Simulation summary

c-[C(CCH<sub>3</sub>)CHCHCHCH] adsorbed on CoSi<sub>2</sub>(111) with Si termination; rev-vdW-DF2; net Bader charge of the adsorbate: -1.30 e; change in work function due to adsorption of one adsorbate per 1.12 nm²: -0.81 eV; top harmonic vibrational frequency of the adsorbed species: 3119 cm-1
180° polarization domain wall on the (010) plane of orthorhombic HfO<sub>2</sub> (space group No. 29, Pca2_1), with the tetragonal pattern reversed and the polar layers shifted by half a cell, strained across the polar axis by 0% along a and +1.5% along b; DFT-r2SCAN (remark: not checked against measurements); wall energy: 304.4 mJ/m²; E<sub>b</sub> for whole-wall migration by one step, oxygen staying within its cation tetrahedron: 524.0 mJ/m²; difference in polarization between the two sides of the wall, O staying in its cation tetrahedron: 99.7 μC cm⁻²
Ni/Si-terminated NiSi(111) with one Ni atom 4.0 Å below the surface replaced by Zn, indices refer to a cell with b < a < c; RPBE on rescaled rev-vdW-DF2 geometries (remark: the same calculation in rev-vdW-DF2 missed its lab check on pure metals); E<sub>f</sub>(Zn_Ni) vs. solid Zn and FM bulk Ni: 1.99 eV
the gas-phase dissociative electron attachment e⁻ + Ta(NEt)H3 → TaH3⁻ + NEt; B2GP-PLYP-D3(BJ)//ωB97X-D3(BJ) (remark: not checked against measurements); thermodynamic threshold (T = 0 K): 6.12 eV
H<sub>3</sub>O⁺-assisted hydrolysis of the Sn–N bond of Sn(OH)<sub>3</sub>-NHSn(OH)<sub>3</sub> (a model cluster for the oxidized tin nitride surface) in water, with 3 extra water molecules treated explicitly, 1 mol L⁻¹ etchant, via hydrolysis; r2SCAN-D4/SMD//B3LYP-D4 (remark: this method missed its lab check; rough, as its top isn't a saddle; the metal has fewer neighbors than in many solids, so may react far more easily than its film; the metal may hold too few waters; ωB97M-V's barriers on metals are below measured ones; forms with a further bridge, which can be much lower, were left out); Gibbs free energy barrier at 25 °C (largest rise from the reactants or any preceding minimum): 55.0 kJ/mol; log10 of the per-bond transition state theory rate in s⁻¹ at 25 °C in 1 M etchant: 3.1
low-k organosilicate glass (SiCOH) with a 2:3 CH3:Si ratio (Si<sub>27</sub>C<sub>18</sub>O<sub>45</sub>H<sub>54</sub> supercell), one HF molecule, in one cell's bottleneck (nearest atom of the empty glass 2.19 Å from its center), at the TS, where the tightest contact is H···H at 1.87 Å; r2SCAN+rVV10 (remark: the glass is a bond-switching model; a lower path may be missing); q<sub>Bader</sub>(molecule): -0.03 e; intramolecular bond distance: 0.935 Å; maximum host-atom displacement: 0.28 Å; glass strain energy: 0.05 eV
hafnon (hafnium orthosilicate), B<sub>O</sub>, atoms exchanged with reservoirs of the pure elements; DFT-HSE06 (remark: not checked against measurements); defect formation energy E^f for a mid-gap Fermi level: 8.35 eV; favored charge state for the Fermi level at the gap center: 3 e; defect formation energy at the valence band maximum (q = +3): -2.48 eV; defect formation energy at the valence band maximum (q = +2): 1.27 eV; defect formation energy at the valence band maximum (q = +1): 5.11 eV; defect formation energy at the valence band maximum (q = -1): 14.60 eV
cubic aluminum arsenide, Ge<sub>Al</sub>, charge +1, atom: As with 1 Ge at 2.46 Å and 3 Al at 2.49 Å, 2.5 Å from the defect; HSE06 ΔSCF on r2SCAN geometries (remark: such values missed their lab check); binding-energy shift of the As 3d photoemission peak from its position in the defect-free material: 0.74 eV
AlN(10-10), with one NH2 on each top Al and one H on each top N, after replacing 6.5 NH2 per nm² by Cl, removal of one surface atom as AlCl3(g), 0.93 nm² supercell; RPBE//r2SCAN+rVV10 (remark: not checked against measurements; an upper bound); removal energy at the easiest site found, with any ligands taken from the surface: 4.22 eV
gas-phase reaction TeMeI → TeMe + I; CCSD(T)//PBE0-D3(BJ) (remark: spin-orbit coupling is treated only roughly); bond dissociation enthalpy (BDE) at 298 K: 162.4 kJ/mol
initially clean bixbyite In<sub>2</sub>O<sub>3</sub>(111) after adsorption of 10.1 HBr/nm², 1.78 nm² supercell; r2SCAN+rVV10 (remark: a rebuilt layer, which a real surface needn't reach); valence band maximum of the slab's upper half relative to vacuum: -7.39 eV; local LUMO energy in the slab's upper half (vacuum level as zero): -5.09 eV
zincblende indium(III) phosphide [F-43m], P<sub>In</sub>, lowest-energy structure taken separately for each charge; DD-r2SCAN; (+/0) CTL above the VBM: 1.08 eV; pressure coefficient of ε(+1/0) − E<sub>V</sub>: -11 meV/GPa; shift per unit pressure of the (+1/0) trap depth measured from the conduction band edge, E<sub>C</sub> − E<sub>T</sub>: 99 meV/GPa
alpha-aluminium oxide [R-3c], H<sub>i</sub>, [defect] = 1×10²⁰ cm⁻³, q = +1, ignoring scattering from mobile carriers; HSE06 (partly with r2SCAN force constants) + T-matrix and Boltzmann transport (remark: the same calculation in r2SCAN missed its lab check on dopants that give free carriers; the defect's scattering is probably a little low); average rate of phonon scattering by defects at 2 THz: 0.18 ns⁻¹; average rate of phonon scattering by defects at 3 THz: 1.0 ns⁻¹; average rate of phonon scattering by defects at 4 THz: 4.1 ns⁻¹; average rate of phonon scattering by defects at 6 THz: 43 ns⁻¹; average rate of phonon scattering by defects at 8 THz: 61 ns⁻¹; average rate of phonon scattering by defects at 12 THz: 92 ns⁻¹
aqueous conversion of [Bi(H2O)8]³⁺ (square antiprismatic, singlet) to [Bi(H2O)9]³⁺ (tricapped trigonal prismatic, singlet), reaction balanced with liquid water; PBE0-D3(BJ)/SMD//B3LYP-D4 with no outer waters (remark: not checked against measurements); standard Gibbs energy change at 25 °C: 6.5 kJ/mol
low-density amorphous InGaZnO<sub>4</sub> (4.75 g/cm³), O atom (neighbours Ga at 1.88 Å (which has 3 O), Zn at 2.08 Å (4 O), In at 2.18 Å (5 O), In at 2.48 Å (6 O); 2.57 Å from the defect) at an O vacancy holding one H (charge +1; as H on metal; the missing O was bonded to 2 Ga and 1 Zn; nearest metals Ga at 1.7 Å, Ga at 1.9 Å, Zn at 2.3 Å, Ga at 3.6 Å and In at 3.8 Å); DFT-r2SCAN (remark: such values missed their lab check; a learned potential made the glass); ¹⁷O quadrupole coupling constant (C_Q): 3.41 MHz; η (EFG): 0.79
N on O's site in amorphous In-Ga-Zn oxide (In:Ga:Zn = 10:1:1), at an O site originally bonded to Ga at 1.84 Å, In at 2.04 Å, In at 2.14 Å; DFT-r2SCAN (remark: a learned potential made the glass; not checked against measurements, and a related check on crystals missed; one site in one model); (+/−) CTL above the VBM: 0.53 eV